DFT results

DD-PBE0 predicts that interstitial O in amorphous In-Zn oxide (In:Zn = 1:3) (at a site where it rests at charge 0 as a peroxide ion, with O bonded to Zn at 1.98 Å, In at 2.18 Å, and O bonded to Zn at 1.94 Å, Zn at 2.08 Å, In at 2.27 Å, Fermi level at the conduction band minimum, against ½O2) (remark: a learned potential made the glass; not checked against measurements, and a related check on crystals missed; one site in one model) has a formation energy (charge -2) of -1.10 eV.